Simulation summary

## Au2TaMg (space group Pmmm, No. 47)
GGA-PBEsol results
remark: doubtful
cell length c: 7.808 Å